DFT results

Task: estimate the DFT-r2SCAN result for ThCr₂Si₂ (thorium chromium silicide) (space group I4/mmm).
Answer: shear modulus 78 GPa and Young's modulus 191 GPa

Q: What does r2SCAN+rVV10 give for BeAlAsTe (space group R3m)?
A: The shear modulus is 43 GPa and the Young's modulus is 106 GPa.